Computed values

[r2SCAN with semicore states] amorphous In-Ga-Zn oxide (In:Ga:Zn = 1:4:1), O atom (bonded to 2 Ga and 1 Zn at 1.85 to 1.97 Å), defect-free, quenched sample 6 (remark: such values missed their lab check; a learned potential made the glass): C_Q (e²qQ/h) of ¹⁷O = 4.90 MHz
[LAK on r2SCAN geometries] amorphous In-Ga-Zn oxide (In:Ga:Zn = 3:2:1), O atom (bonded to 1 In and 2 Ga; 2.90 Å from the defect) at an O vacancy (charge +2; the missing O was bonded to 1 In and 2 Ga; nearest metals Ga at 1.7 Å, In at 2.3 Å, Ga at 2.9 Å, Ga at 3.0 Å and In at 3.5 Å) (remark: such values missed their lab check; a learned potential made the glass): C_Q (e²qQ/h) of ¹⁷O = 4.76 MHz
[LAK on r2SCAN geometries] amorphous In-Ga-Zn oxide (In:Ga:Zn = 1:3:6), O atom (neighbours Ga at 1.82 Å (which has 4 O), Ga at 1.90 Å (3 O), Zn at 1.97 Å (4 O); 2.62 Å from the defect) at an O vacancy holding one H (charge +1; as H on metal; the missing O was bonded to 1 Ga and 2 Zn; nearest metals Zn at 1.8 Å, Ga at 1.8 Å, Ga at 2.8 Å, Zn at 2.9 Å and Zn at 3.4 Å) (remark: such values missed their lab check; a learned potential made the glass): C_Q (e²qQ/h) of ¹⁷O = 4.24 MHz, electric field gradient asymmetry parameter = 0.11
[HSE06 on r2SCAN geometries] amorphous 1:1:2 indium-gallium-zinc oxide, O atom (bonded to 1 In and 2 Ga; 2.58 Å from the defect) at an O vacancy (charge 0; the missing O was bonded to 1 In, 1 Ga and 2 Zn; nearest metals Ga at 1.6 Å, In at 1.6 Å, Zn at 2.7 Å, Zn at 2.9 Å and Ga at 3.1 Å) (remark: such values missed their lab check; a learned potential made the glass): C_Q (e²qQ/h) of ¹⁷O = 6.40 MHz